Y₂Zr₃Ge₄(101) (Pnma) was studied in r2SCAN+rVV10, where its surface energy equals 1.67 J/m2.
Within r2SCAN+rVV10, Tl₂ErCl₅(110) (Pnma) is found to have a surface energy of 0.29 J/m2.
ZnInAsS(011̄8) (R3m) was studied in r2SCAN+rVV10, where its surface energy equals 0.57 J/m2.
ThCo₃Si₂(101̄1) (P6/mmm) was studied in DFT (r2SCAN), where its surface energy equals 1.86 J/m2.
A (101̄) slab of Bi₄Cu₄W₇O₂₉(SO₃) (P1) was studied in DFT (r2SCAN), where its surface energy equals 0.44 J/m2.
Within r2SCAN+rVV10, Ag₂MgSnSe₄(001) (I4̄2m) is found to have a surface energy of 0.34 J/m2.
Within DFT (r2SCAN), MnPd₂(001) (Pnma) is found to have a surface energy of 1.75 J/m2.
Within DFT (r2SCAN), LaNi₃Cu₂(101̄1) (P6/mmm) (no spin) is found to have a surface energy of 1.77 J/m2.
Within DFT (r2SCAN), CdSc₂S₄ thiospinel(111) is found to have a surface energy of 0.84 J/m2.
Within r2SCAN+rVV10, the (100) surface of ErAgSn2 (P4/mmm) is found to have a surface energy of 0.96 J/m2.
KBa₃Ga₅Se₁₀Cl₂(011) (P1) was studied in r2SCAN+rVV10, where its surface energy equals 0.48 J/m2.
Ca₂Sb₂S₅(001) (P2₁/c) was studied in r2SCAN+rVV10, where its surface energy equals 0.43 J/m2.
cesium strontium bromide(101) (Pnma) was studied in r2SCAN+rVV10, where its surface energy equals 0.27 J/m2.
NbW₈(112̄0) (R3̄) was studied in DFT (r2SCAN), where its surface energy equals 3.65 J/m2.
Within DFT (r2SCAN), Sr₂GaO₄(105) (I4/mmm) is found to have a surface energy of 0.70 J/m2.
The (110) surface of Sc4Sb3 (I-43d) was studied in DFT (r2SCAN), where its surface energy equals 1.04 J/m2.
Ti₃Ru(012) (Immm) was studied in DFT (LDA), where its surface energy equals 2.55 J/m2.
Hf₂TcGa₂(210) (P4/mbm) was studied in DFT (r2SCAN), where its surface energy equals 2.20 J/m2.
Tb₃Si₂S₈I(110) (C2/c) was studied in DFT (r2SCAN), where its surface energy equals 0.39 J/m2.
ZrVMo(112) (Imma) was studied in DFT (r2SCAN), where its surface energy equals 2.46 J/m2.
chrome carbide(130) (Cmcm) (no spin) was studied in r2SCAN+rVV10, where its surface energy equals 2.39 J/m2.
Within DFT (r2SCAN), ZnTiTa₂O₈(021) (P2) is found to have a surface energy of 1.28 J/m2.
Dy₃Se₄(321) (I4̄3d) was studied in r2SCAN+rVV10, where its surface energy equals 0.79 J/m2.
Within r2SCAN+rVV10, In₃₁WTe₁₆S₃₂(201̄) (Cm) is found to have a surface energy of 0.49 J/m2.
Within DFT-PBEsol, GaTi₃N₂(101̄2) (P6₃/mmc) is found to have a surface energy of 2.08 J/m2.
Pd₅B(102̄) (P2₁/c) was studied in DFT (r2SCAN), where its surface energy equals 1.68 J/m2.
Within DFT (r2SCAN), Cs₃BAs₂(010) (C2/c) is found to have a surface energy of 0.19 J/m2.
Within r2SCAN+rVV10, BiGaTeO₆(21̄1̄2) (P312) is found to have a surface energy of 1.18 J/m2.
Within r2SCAN+rVV10, SbSe₂(001) (C2/m) is found to have a surface energy of 0.21 J/m2.
Within DFT (r2SCAN), MoBe₁₂(111) (I4/mmm) is found to have a surface energy of 2.52 J/m2.
The (100) surface of Li2Mo3S4 (P1) was studied in DFT (r2SCAN) (remark: may be polar), where its surface energy equals 0.61 J/m2.
Na₂CuTaSe₄(012) (Fddd) was studied in DFT (r2SCAN) (remark: perhaps lowered by a distortion), where its surface energy equals 0.12 J/m2.